First-principles data

Crystal, Space group, Functional, Mean density of states in a window of roughly ±0.2 eV centred on EF [states/eV per atom], Directionally averaged bare plasma frequency [eV], Drude ħω_p (ab-plane component) [eV], c-axis unscreened plasma energy [eV], Direction-averaged ρλ [10⁻¹⁶ Ω m²], in-plane ρ0 × λ (⊥ c) [10⁻¹⁶ Ω m²]
CdLuGe, P63mc, PBEsol, 0.340, 4.337, 4.194, 4.609, 17.37, 18.07